Simulation summary

According to TASK, a neutral Ni vacancy (V_Ni) in Ca2RhNiGe2 (P-4m2) (calculated in a cell of 24 atoms) has a density of states within about 0.4 eV of the Fermi energy of 0.624 states/eV per atom. According to rVV10, IrSnS4 (C2/m) has a density of states within about 0.2 eV of the Fermi energy of 0.769 states/eV per atom, a Voigt–Reuss–Hill shear modulus of 16.93 GPa, a Hill Young's modulus E_H of 45.47 GPa and a Hill-averaged Poisson ratio of 0.343. According to LDA, the (010) facet of CsNa2F3 (Immm) (11.4 Å thick) has an EA of 1.39 eV. According to HSE06, ZrTiNbN3 (C2/c) (remark: doubtful: it includes the strain energy of another functional's geometry) has a ΔE_f of -1.55 eV per atom.